DFT results

NbW₃Se₃S₅ (Pm) by DFT (LDA) => electronic density of states near the Fermi level (within about 0.4 eV) 0.388 states/eV per atom
TaN (P-62m), neutral N vacancy, 36-atom cell by TPSS => electronic density of states near the Fermi level (within about 0.4 eV) 0.191 states/eV per atom